Computed values

At the r2SCAN+rVV10 level, the reaction InMe3 → InMe2* + Me* (InMe3 = trimethylindium) on amorphous HfO2 surface with an OH density of 6.7 nm⁻² (1.19 nm² cell) (remark: one patch of a glass that a learned potential made; the saddle may be that of another motion) shows a dTS(In–O) of the bond formed in the reaction of 2.31 Å, a dTS(C–Hf) of the bond formed in the reaction of 2.51 Å, a dTS(In–C) of the bond cleaved in the reaction of 2.43 Å and a TS imaginary frequency (lower bound) of 25 1/cm.
At the r2SCAN+rVV10 level, the reaction O-SiMe3* + InMe3 → O-InMe2* + SiMe4 (inhibitor's displacement; following O-H* + SiMe3(NMe2) → O-SiMe3* + HNMe2; the grafted Si is bonded to one O of the surface) on α-cristobalite SiO2(101) terminated by 4.9 non-geminal single silanol groups per nm² (1.63 nm² cell) shows a transition-state interatomic distance of the In–O bond made in the reaction of 4.37 Å, a transition-state interatomic distance of the Si–C bond made in the reaction of 2.29 Å, a TS bond length of the Si–O bond that is cleaved of 1.85 Å, a TS bond length of the In–C bond that is cleaved of 2.33 Å and a lower bound on ν_imag at the transition state of 330 1/cm.